When Ga3Tc(NO2)4(NO3)16 (I-4) is calculated with HSE, the calculated band gap is 1.62 eV.
We ran HSE on BaTiTeO₆ (P3̄1c) and found that its calculated band gap is 4.27 eV.
We ran r2SCAN+U on Cs₄MnF₆ (R3̄c) and found that its calculated band gap is 3.62 eV.
We ran DD-r2SCANH with spin-orbit coupling on AgAsO₃ (R3̄) and found that its calculated band gap is 2.97 eV.